Calculated properties

m-HfO₂, substitutional Na on the Hf site (Na_Hf), charge -2, spin 1/2, about C1 symmetry, nucleus: Hf with 7 O at 2.04 to 2.26 Å, 4.01 Å from the atom with the most spin
functional: r2SCAN on HSE06 geometries
remark: this charge is never the stable one; the isotropic part lacks core polarization
A_iso(¹⁷⁷Hf): 9.30 MHz
¹⁷⁷Hf dipolar HFC A_dip (A∥ = A_iso + 2A_dip): 3.32 MHz